Calculated properties

Q: What does RPBE//rev-vdW-DF2 give for cyclo[CH2CH2CH2CH2CHCH] adsorbed on Co(0001) (remark: the same calculation in rev-vdW-DF2 missed its lab check)?
A: The adsorption energy (negative if bound) is 0.51 eV and the formation energy (against CH4(g) and H2(g)) is 6.53 eV.